DFT results

- GaInSe2 (space group R3m), under uniaxial strain of +3.6% in the [11-20] direction: PBE+D3(BJ) ⟨ε⊥⟩ -0.989 %
- Co3Fe4 (space group R3): r²SCAN DOS within ~0.2 eV of EF 0.868 states/eV per atom, spin polarization near the Fermi level -70.43 %, highest spin moment of any atom 2.828 μB
- W2VCN2 (space group Cm): PET-MAD-S 1.6 (machine-learned potential) Hill shear modulus 189.5 GPa, Young's modulus (Voigt–Reuss–Hill average) 470.6 GPa
- HfWO4 (space group Cmmm), -2% uniaxial strain along [001]: r²SCAN calculated bandgap energy 0.00 eV
- breithauptite (NiSb) (space group P63/mmc), +2% uniaxial strain along [0001], other dimensions held: MACE-MPA-0 (machine-learned potential) lowest optical phonon frequency at Γ (imaginary shown as negative) 115.5 cm-1
- CrLiAsCl (space group P3m1): GGA-PBE magnetic moment 0.75 μ_B/atom
- ZrHfO4 (space group Pmmn): GGA-PBEsol Debye temperature ΘD from the average sound velocity 435.6 K
- VLi2O3 (space group Cc), ferromagnetic (100) planes stacked antiferromagnetically: GGA-PBE highest spin moment of any atom 0.675 μB, relative energy vs. FM start 55.44 meV per V atom
- W2TaCN2 (space group P3m1): WC (remark: doubtful: it includes the strain energy of another functional's geometry) heat of formation -0.56 eV per atom
- Al3InSbAs3 (space group Cm): GGA-PBEsol mean Sb-site bond distance (CN = 4) 2.669 Å
- HfAl2CaO6 (space group Pmma), ordered Pmma structure with 67% unlike-atom pairs: GGA-PBEsol mean atomic volume 9.8 Å³/atom
- GaS, sheet, +0.5% uniaxial strain in its plane, at right angles to a shortest lattice vector: RPBE ionisation energy 6.02 eV
- Ir2Mn5Mo (space group Amm2), +1.6% (010) biaxial strain, out-of-plane dimension fixed: GGA-PBE calculated bandgap energy 0.00 eV
- Al3InO6 (space group R3), under biaxial strain of +0.75% in the (10-10) plane: PBE0@PBE calculated bandgap energy 5.83 eV
- GaIn2BAs4 (space group I-4), under biaxial strain of -1% in the (100) plane: AM05 directional harmonic mean hole mass ⟨1/mh*⟩⁻¹ 0.103 m₀
- CdCaI4 (space group P2/m): PBE+D3(BJ) heat of formation -1.40 eV per atom
- Ni2Ga2N (space group P4/mmm), on the lattice of Ni2Fe2N: GGA-PBEsol DOS within ~0.2 eV of EF 0.304 states/eV per atom, highest spin moment of any atom 0.000 μB
- Bi2RuFeO6 (space group R3): r²SCAN (remark: not the ground state) DOS within ~0.2 eV of EF 0.597 states/eV per atom, spin polarization near the Fermi level 2.35 %, highest spin moment of any atom 3.925 μB
- AuCl, ultrathin sheet, isotropic in-plane strain of +1%: WC directional harmonic mean hole mass ⟨1/mh*⟩⁻¹ 0.542 m₀
- Cu10HfSr (space group P6/mmm), under biaxial strain of +1.5% in the (10-10) plane: GGA-PBEsol (remark: doubtful) lattice strain perpendicular to the (10-10) planes -1.350 %
- ScInZn4O7 (space group P63/mmc): r²SCAN bulk modulus B0 154 GPa
- HfZr3O8 (space group Pmm2), +3% uniaxial deformation along [001], cell otherwise fixed: HSE06@PBE calculated bandgap energy 6.26 eV
- MoS2, ultrathin sheet, isotropic in-plane strain of +2.4%: HSE06@PBE calculated smallest direct gap 1.858 eV
- SnSiO4 (space group F222), under biaxial strain of -1% in the (001) plane: HSE06@PBE calculated smallest direct gap 4.207 eV